Simulation summary

According to PET-OMat-S (machine-learned potential), Al5CuTi4 [P4/mmm, no. 123] (+0.75% [001]/[110] shear strain) has an energy relative to the unstrained cell of 0.294 meV/atom and a shear stress of 0.817 GPa. According to SevenNet-0 (machine-learned potential), KGdTe2 [R-3m] (+0.5% uniaxial strain along [1-100]) has an energy relative to the unstrained cell of 0.087 meV/atom and a uniaxial stress, positive in tension of 0.154 GPa. At the MACE-MPA-0 (machine-learned potential) level, IrNi7 [Fm-3m, no. 225] ([001] axis strained uniaxially by +1.5%) shows an energy relative to the unstrained cell of 1.477 meV/atom and a uniaxial stress, positive in tension of 2.804 GPa. According to PET-OMAD-S (machine-learned potential), D022 Al3V (+1.2% [100]/[001] shear strain) has an energy relative to the unstrained cell of 0.546 meV/atom and a shear stress of 1.050 GPa. At the EAM (force field) level, CoNi4 [R-3m, no. 166] ([0001] axis strained uniaxially by -1.2%) shows an energy relative to the unstrained cell of 1.563 meV/atom and a uniaxial stress, positive in tension of -3.697 GPa. According to PET-OMat-S (machine-learned potential), AsTe [Fm-3m, no. 225] (+1.2% [001]/[110] shear strain) has an energy relative to the unstrained cell of 0.120 meV/atom and a shear stress of 0.119 GPa. According to rev-vdW-DF2, O4Ru [C2/c, no. 15] (under biaxial strain of +1% in the (001) plane) has an energy relative to the unstrained cell of -0.101 meV/atom and a mean in-plane stress, positive in tension of 0.243 GPa. According to PET-OMAD-S (machine-learned potential), ClNa (+2.25% biaxial strain in (110), no Poisson relaxation) has an energy relative to the unstrained cell of 4.038 meV/atom and a mean in-plane stress, positive in tension of 1.233 GPa. At the MACE-MPA-0 (machine-learned potential) level, A15 Mo3Pt [Pm-3n] (+1% biaxial strain in the (001) plane) shows an energy relative to the unstrained cell of 4.466 meV/atom and a mean in-plane stress, positive in tension of 4.458 GPa. At the HSE06 level, C2Cr3MoNb [Cm, no. 8] ([001] axis strained uniaxially by -2%) shows an energy relative to the unstrained cell of 2.185 meV/atom and a uniaxial stress, positive in tension of -3.107 GPa. At the MACE-MPA-0 (machine-learned potential) level, TiCoCu [I4mm] (+2.4% biaxial strain in the (001) plane, other dimensions held) shows an energy relative to the unstrained cell of 16.67 meV/atom and a mean in-plane stress, positive in tension of 8.114 GPa. At the MACE-MPA-0 (machine-learned potential) level, Cd5S4Se [I4/m, no. 87] (under uniaxial strain of +2% in the [001] direction, other dimensions fixed) shows an energy relative to the unstrained cell of 2.753 meV/atom and a uniaxial stress, positive in tension of 1.974 GPa.